Calculated properties

1. Hg3Te2Se (space group Imm2), (130) surface, ending in half a plane of Hg over Te2Se: r²SCAN+rVV10 directionally averaged tensile surface stress 0.4 N/m
2. chalcopyrite-type BeSiP2: r²SCAN with HSE06 band edges p-type Fermi-level pinning energy relative to the valence band maximum -0.02 eV, n-type doping limit below the CBM -0.39 eV
3. 4H-SiC, N–Cl complex (N_i–Cl_C): DFT (r2SCAN) (remark: Cl_C–N_i(+2) is lower with its parts further apart; N_i can rearrange into a lower defect) E_bind for Cl_C^{2+} + N_i^{0} → (Cl_C–N_i)^{2+} (> 0 is attractive) 2.18 eV
4. CaGa2S4 (space group Fddd), Ga-site vacancy, 32h site at (0.09, 0.3, 0.25): hybrid DFT (HSE06) (3+/1+) CTL above the VBM 0.73 eV, (3+/1+) CTL below the CBM 3.22 eV, (1+/1−) CTL above the VBM 1.74 eV, (1+/1−) CTL below the CBM 2.21 eV, (1−/3−) CTL above the VBM 2.10 eV, (1−/3−) CTL below the CBM 1.85 eV
5. MgTa2Ir3Sb3 (space group Cc), Ir-site vacancy, site 4a: 0.36 0.41 0.11: hybrid DFT (HSE06) (1+/0) CTL above the VBM 1.28 eV, (1+/0) CTL below the CBM 0.24 eV
6. Zr2Te3 (space group R-3): r²SCAN+rVV10 density of states at the Fermi energy including spin-orbit interaction 0.43 per eV per atom
7. CuGaTeSe (010) (space group Cc), outermost layer Cu, subsurface GaTeSe, from the bulk band edges: r²SCAN+rVV10 ionisation energy 4.9 eV
8. Sr3SiO (space group Pnma), Si vacancy, in the growth that favours it most: r²SCAN+rVV10 with HSE06 band edges (remark: further charges may be stable) defect formation energy with EF halfway between the VBM and CBM 0.91 eV
9. α-PbO2-type ZnF2 (010), outermost layer 2 F, subsurface Zn, from the bulk band edges: hybrid DFT (HSE06) electron affinity χ 3.4 eV
10. 2H-SnS2 (space group P-3m1), Sb on Sn's site: r²SCAN+rVV10 with HSE06 band edges (1+/0) CTL above the VBM 1.53 eV, (1+/0) CTL below the CBM 0.79 eV, (0/1−) CTL above the VBM 1.74 eV, (0/1−) CTL below the CBM 0.58 eV
11. Sr2MgH6 (space group P-3m1), Er atom occupying a Sr lattice site, in equilibrium with the host's decomposition products: r²SCAN with HSE06 band edges (remark: further charges may be stable) formation energy (charge +1, Fermi level at VBM) -1.48 eV, formation energy (charge 0, Fermi level at VBM) 1.59 eV, formation energy (charge -1, Fermi level at VBM) 5.83 eV
12. A-La2O3, C atom occupying an O lattice site: DFT (r2SCAN) (remark: the host may rearrange around C_O(+4)) metastable (5+/4+) CTL above the VBM 0.47 eV, metastable (4+/3+) CTL above the VBM 2.69 eV
13. B33 HfNi (space group Cmcm), (001) surface, ending in HfNi over HfNi: DFT (r2SCAN) surface formation energy 2.2 J/m2
14. CaC2 (space group I4/mmm), N atom occupying a C lattice site: DD-RSH-CAM (1+/0) CTL above the VBM 3.85 eV, (1+/0) CTL below the CBM 0.07 eV
15. Mg2Si (space group Fm-3m), Si-site vacancy, in the growth regime where the defect forms most readily: r²SCAN with HSE06 band edges (remark: further charges may be stable) defect formation energy with EF halfway between the VBM and CBM 1.62 eV
16. La2MgNiO6 (space group R-3), Mg antisite on the La site, in the growth regime where the defect forms most readily: r²SCAN with HSE06 band edges formation energy (charge +1, Fermi level at VBM) 2.75 eV, formation energy (charge -1, Fermi level at VBM) 4.01 eV